[r2SCAN] Zn on Si's site near the interface of amorphous SiO2 on amorphous InGaZnO4, 5.3 Å into the amorphous SiO2 from interface 1, at a site bonded to 4 O (remark: one site in one model; one charge is only metastable; involves a charge at which the stack's own anions bond to each other; the same calculation in HSE06 missed its lab check): 0/-2 trap level above the valence band edge of amorphous InGaZnO4 = 1.55 eV
[r2SCAN] Ga-site Mg near the a-HfO2/a-InGaZnO4 interface, z = 3.1 Å into amorphous InGaZnO4, with z = 0 at interface 1 (remark: one site in one model; a metastable level in HSE06; the glass itself may hold the carrier; includes a wider rearrangement of the stack; the same calculation in HSE06 missed its lab check): 0/-1 trap level above the valence band edge of amorphous InGaZnO4 = 0.67 eV
[r2SCAN] nitrogen substituting for oxygen together with added hydrogen near the amorphous Al2O3/amorphous InGaZnO4 interface, z = 6.5 Å into amorphous InGaZnO4, with z = 0 at interface 1 (remark: one site in one model; the glass itself may hold the carrier; the passivant doesn't stay bonded at the defect; includes a wider rearrangement of the stack; an unsure charge correction; its depth differs with its charge; the same calculation in HSE06 missed its lab check): +6/+3 trap level above the valence band edge of amorphous InGaZnO4 = 1.08 eV